- tolbachite (copper(II) chloride) [C2/m, #12], ultrathin sheet, 2 monolayers: rev-vdW-DF2 vacuum work function 6.72 eV